Cu$_{2}$CdGeSe$_{4}$ (copper cadmium germanium selenide) (space group C2) was studied in PBEsol, where its volume equals 22.8 Å³/atom. Within r2SCAN, Lu$_{2}$Si$_{2}$O$_{7}$ (lutetium pyrosilicate) (space group Fd$\bar{3}$m) is found to have a hole mass (harmonic mean over directions) of 1.344 m_e.